DFT results

Within WC, a neutral V_Ge center (site 2 of 2) in a sheet of germanium diarsenide (GeAs2) (cell size N_atoms = 48) is found to have an ionization energy of 5.19 eV.
The (010) surface of SrAu2SnS4 (I222) (19.0 Å film) was studied in GGA-PBEsol, where its ionization energy equals 5.25 eV.
Within HSE, a (11-20)-oriented surface of LiSrP (P63/mmc) (film thickness 4.3 Å) is found to have an ionization energy of 2.88 eV.
A (010)-oriented surface of CaMnF6 (C2/m) (film thickness 8.6 Å) was studied in HSE, where its ionization energy equals 9.57 eV.
Within r²SCAN, the (010) surface of KCl2 (C2/m) (8.6 Å film) is found to have an ionization energy of 6.21 eV.
A 2D sheet of BiSb5SeTe8 (Cm) (1L) was studied in PBEsol+D3(BJ) (remark: doubtful), where its ionization energy equals 4.97 eV.
The (010) surface of NaCoNi2O6 (C2/m) (12.5 Å film) was studied in GGA-PBEsol, where its ionization energy equals 5.74 eV.
Within HSEsol, the (010) surface of SrMn2F6 (C2/m) (8.1 Å film) (remark: not the ground state) is found to have an ionization energy of 6.28 eV.
Within HSE12, a (110)-oriented surface of Cu2HgGeS2Se2 (Fmm2) (film thickness 11.2 Å) is found to have an ionization energy of 5.76 eV.
Within GGA-PBEsol, a (001)-oriented surface of wolframite-type magnesium molybdate (film thickness 9.8 Å) is found to have an ionization energy of 7.93 eV.
Within HISS+SOC, the (010) surface of α-Li2IrO3 (C2/m) (12.6 Å film) (remark: doubtful: this k-mesh is coarse for a metal) is found to have an ionization energy of 6.92 eV.
Within GGA-PBEsol, a (100)-oriented surface of ordered Hf0.5Zr0.5SnS4 (I-4m2) (film thickness 12.5 Å) is found to have an ionization energy of 5.98 eV.
A (11-20)-oriented surface of ordered In0.5Al0.5As0.5Sb0.5 (P3m1) (film thickness 8.6 Å) was studied in HLE16, where its ionization energy equals 6.08 eV.
A 2D sheet of Li2SeI6 (R-3) (3-layer) was studied in r2SCAN+D3(BJ), where its ionization energy equals 6.59 eV.
Within WC, a neutral Mn_Cl center in a sheet of CaMnCl6 (cell size N_atoms = 32) (remark: doubtful: a label or description may not fit the structure that was computed) is found to have an ionization energy of 6.29 eV.
Within r²SCAN, a 2D sheet of TiSnSe4 (P2/c) (1L) is found to have an ionization energy of 6.05 eV.
Within r²SCAN, a (100)-oriented surface of HgTlCl (P4/nmm) (film thickness 8.7 Å) is found to have an ionization energy of 5.39 eV.
A (010)-oriented surface of ordered In0.25Ga0.75P0.25As0.75 (P1) (film thickness 6.0 Å) was studied in optPBE-vdW, where its ionization energy equals 5.24 eV.
A (100)-oriented surface of Ba2MgAs2 (Cmc21) (film thickness 9.1 Å) was studied in r²SCAN, where its ionization energy equals 3.29 eV.
Within r²SCAN, a (100)-oriented surface of ordered InP0.4As0.2Sb0.4 (Imm2) (film thickness 8.7 Å) is found to have an ionization energy of 5.10 eV.
Within BEEF-vdW, a (100)-oriented surface of cerium disulfide (CeS2) (P4/nmm) (film thickness 8.0 Å) is found to have an ionization energy of 6.67 eV.
A (100)-oriented surface of KAuSe (Cmcm) (film thickness 9.7 Å) was studied in DFT-LDA, where its ionization energy equals 4.55 eV.
A (100)-oriented surface of FrAuSe (Cmcm) (film thickness 7.3 Å) was studied in HSE, where its ionization energy equals 4.64 eV.
Within r2SCAN+rVV10, a 2D sheet of WMo2Se3Te3 (remark: doubtful) is found to have an ionization energy of 5.06 eV.
Within GGA-PBEsol, a (11-20)-oriented surface of InCdTiCl6 (P312) (film thickness 9.9 Å) is found to have an ionization energy of 4.66 eV.
Within TASK, the (101) surface of Pb2SeTe (P4/nmm) (8.4 Å film) is found to have an ionization energy of 4.43 eV.
A (101)-oriented surface of SrGaAlSe4 (P4/nbm) (film thickness 12.0 Å) was studied in HSE, where its ionization energy equals 6.37 eV.
A (100)-oriented surface of SrNiSiN (P4/nmm) (film thickness 3.7 Å) was studied in HSE, where its ionization energy equals 2.69 eV.
Within DFT-LDA, a (11-20)-oriented surface of YInSnBr6 (P312) (film thickness 3.7 Å) is found to have an ionization energy of 6.09 eV.
A (110)-oriented surface of ordered GaP0.5Sb0.5 (I-42d) (film thickness 4.1 Å) was studied in HSE, where its ionization energy equals 5.60 eV.
Within r²SCAN, a (001)-oriented surface of beryllium diphosphide (BeP2) (P21/c) (film thickness 3.4 Å) is found to have an ionization energy of 5.60 eV.
A 2D sheet of DySI (Pmmn) (1L) was studied in BEEF-vdW (remark: not the ground state), where its ionization energy equals 6.66 eV.